neutral aqueous hydrolysis of SiH₃-Br at the Si–Br bond, microsolvated by 3 additional waters, in pure water, associative channel; PBE0-D3(BJ)/SMD//B3LYP-D4 (remark: this method missed its lab check; no saddle was found, so a constrained structure stands in for it; in ωB97M-V/SMD it lies below a neighboring minimum, so is no barrier from that side); Gibbs free energy change at 25 °C from the separated reactants to transition state 1 (Si-O bond-forming step): 19.1 kJ/mol
loss of F⁻ from RuF₃(OH) on gas-phase electron attachment to leave neutral RuF₂(OH); ωB97M-V//ωB97X-D3(BJ) (remark: not checked against measurements; a ground state's spin is unsure); thermodynamic energy threshold E_thr at 0 K: -0.03 eV
the gas-phase dissociation TiF3(OH) → TiF3 + OH; r2SCAN-D4//ωB97X-D3(BJ) (remark: not checked against measurements); dissociation energy at 0 K: 4.76 eV
reaction Mo(PhMe)2* → Mo(PhMe)* + PhMe* on Mo(110); optB88-vdW//rev-vdW-DF2 (remark: this method puts whole depositions too far uphill); reaction energy for separately adsorbed reactants and products: -3.19 eV
CHC on Co/Si-terminated CoSi(100) in the presence of preadsorbed silicon (12.8 × 10¹⁴ atoms/cm²), cell cross-section 1.17 nm^2; RPBE//rev-vdW-DF2 (remark: the same calculation in rev-vdW-DF2 missed its lab check on clean surfaces); E_form using CH₄ gas and H₂ gas as references: 3.97 eV; ΔΔE_ads vs. clean surface (positive = weaker binding): 0.20 eV
diamond cubic Si, Moᵢ, uncharged; PBEsol (remark: from a small supercell, whose images affect the defect strongly); direction-independent on-site spring constant k of molybdenum: 15.1 eV/Å²
the product complex of the gas-phase ligand exchange VOCl3 + AlH3 → VH(O)Cl2 + AlH2Cl, singlet; r2SCAN-D4//ωB97X-D3(BJ) (remark: not checked against measurements); ΔH_298 with respect to the isolated reactants: -151.6 kJ/mol
the reaction dmap* → CH3N(CH3)CH2C(CH3)O* + H* on Al/Ni-terminated NiAl(110), dmap: 1-dimethylamino-2-propoxide; r2SCAN+rVV10//rev-vdW-DF2 (remark: the same calculation in rev-vdW-DF2 missed its lab check); forward activation barrier from the adsorbed reactant: 1.20 eV